Simulation summary

[r2SCAN ΔSCF] amorphous Al2O3 between TaN(001) electrodes with 4.8 more O per nm², N atom (bonded to 1 Al at 1.83 Å and 4 Ta at 2.13 to 2.16 Å; bonded to the added Al; 1.5 Å into the electrode from the electrode's outer plane) at Al on Ta's site (0.3 Å outside the electrode's outer plane) in a stack (remark: atoms' shifts narrowly missed their lab check; one small model of the interface; the stack has a lower, rebuilt form): Fermi-level-referenced N 1s binding energy (calibrated with one measured line) = 397.14 eV, shift in the nitrogen 1s binding energy from its average in the interior of the electrode in the structure without the defect = -1.01 eV
[a collision-limit estimate on ωB97M-V//PBE0-D3(BJ)] gas-phase reaction CoCp(C2H4)2 → CoCp(C2H4) + C2H4 (remark: not checked against measurements; unsure, as CCSD(T) disagrees; at the collision or kT/h limit): log₁₀ of the upper-bound high-pressure-limit rate coefficient in s⁻¹ at 200 °C = 13.0, log₁₀ of the upper-bound high-pressure-limit rate coefficient in s⁻¹ at 300 °C = 13.1, log₁₀ of the upper-bound high-pressure-limit rate coefficient in s⁻¹ at 400 °C = 13.1
[r2SCAN + transition-state theory with a kT/h prefactor] O-vacancy defect near the interface of an amorphous HfO2 film on amorphous InGaZn4O7, 0.6 Å into the amorphous InGaZn4O7 from interface 1, total charge +2, reaction: H in the O vacancy + H on a nearby anion → the vacancy + H2 (remark: one path at one site in one model; may include a change elsewhere in the stack; not checked against measurements): order of magnitude, log10(k/s⁻¹), of the forward rate with zero-point vibrational energy correction at 125 °C = 4.3, order of magnitude, log10(k/s⁻¹), of the forward rate with zero-point vibrational energy correction at 400 °C = 8.0
[transition-state theory with Eckart tunneling on PBE0-D3(BJ)//ωB97X-D3(BJ)] abstraction Al(CH3)2Cl(g) + Cl(g) → Al(CH2)(CH3)Cl(g) + HCl(g) (remark: in ωB97M-V at 300 °C it's limited by collisions, so only an upper bound; overstated, as the saddle lies below the reactants; the pair may be trapped as a complex): log10 rate constant (cm3 molecule-1 s-1, 100 °C, high-P limit) = -9.4, log10 rate constant (cm3 molecule-1 s-1, 200 °C, high-P limit) = -9.3, log10 rate constant (cm3 molecule-1 s-1, 300 °C, high-P limit) = -9.3, log10 rate constant (cm3 molecule-1 s-1, 400 °C, high-P limit) = -9.3
[RPBE//rev-vdW-DF2] the reaction SiH2N(CH3)2* → N(CH3)2* + SiH2* on Si-terminated HfSi(210) (axes b < c < a): forward barrier E_a,fwd, referenced to the adsorbed reactant = 0.80 eV
[LAK on r2SCAN geometries] amorphous InGaZnO4 cooled from the melt at 3 K/ps, O atom (of a hydroxyl; neighbours Ga at 1.98 Å (which has 5 O), Ga at 2.04 Å (5 O), Zn at 2.40 Å (5 O); H at 0.963 Å; 0.96 Å from the defect) at interstitial H (charge -1; as a hydroxyl; nearest metals Ga at 2.6 Å, Ga at 2.6 Å, Zn at 3.1 Å, Zn at 3.1 Å and Zn at 3.2 Å) (remark: such values missed their lab check; a learned potential made the glass; metals trap two of the electrons, and in HSE06 such forms are almost never as stable as charge +1; includes a lasting rearrangement of the glass): ¹⁷O C_Q = -7.85 MHz, EFG tensor asymmetry = 0.47
[r2SCAN+rVV10] HfCp2Cl2 adsorbed on bare β-Mo2N(001), non-dissociative adsorption, θ = 0.69 nm⁻² (remark: the surface is metastable, as it has a lower form; at best metastable, as a reacted form is lower in r2SCAN+rVV10): min. d(Hf–Mo), adsorbate Hf to surface Mo = 3.44 Å, min. d(C–Mo), adsorbate C to surface Mo = 2.55 Å, min. d(Cl–Mo), adsorbate Cl to surface Mo = 2.46 Å, min. d(H–Mo), adsorbate H to surface Mo = 2.10 Å, largest change in Hf-Cl bond length on adsorption = 0.360 Å, largest change in Hf-C bond length on adsorption = 0.076 Å
[PBE0-D3(BJ)//ωB97X-D3(BJ)] gaseous WCl3, name: tungsten trichloride (remark: not checked against measurements): ionization energy without geometry relaxation = 8.47 eV, vertical electron affinity (VEA) = 1.34 eV, adiabatic EA = 1.79 eV, negative-ion vertical detachment energy = 2.58 eV